Simulation summary

- m-hafnium dioxide, sulfur atom occupying an oxygen lattice site adjacent to a barium atom occupying a hafnium lattice site (SO–BaHf), charge +1, spin 1/2, on the O site with 3 Hf at a mean 2.08 Å, about C1 symmetry, nucleus: Ba with 7 O at 2.34 to 3.36 Å and 1 S at 2.84 Å, part of the defect, 2.84 Å from the atom with the most spin: HSE06 (remark: this charge is never the stable one) spin-up minus spin-down electron count in the atom's Voronoi cell 0.024 electrons, PAW-sphere p spin population of the atom 0.009 electrons, d-orbital spin population in the atom's PAW sphere 0.012 electrons
- 4H-carborundum in P6₃mc, gallium atom occupying a silicon lattice site adjacent to a beryllium atom occupying a silicon lattice site (GaSi–BeSi), 4H polytype, charge 0, spin 1/2, on the hexagonal site of Si and the hexagonal site of Si, about C1 symmetry, nucleus: C with 3 Si at 1.85 to 1.87 Å and 1 Be at 1.89 Å, with the most spin: r²SCAN on HSE06 geometries (remark: not fully relaxed; probably depends on the cell's size) spin-up minus spin-down electron count in the atom's Voronoi cell 0.122 electrons